{"compound": "La2Pd2ZnHgGa4", "space_group": "C222", "method": "DFT-PBEsol", "remark": "doubtful: the cell and its end members may not have kept one structure", "ΔH_mix relative to LaPdZnGa2 (I-4m2) and LaPdHgGa2 (I-4m2) [meV atom⁻¹]": -4.963}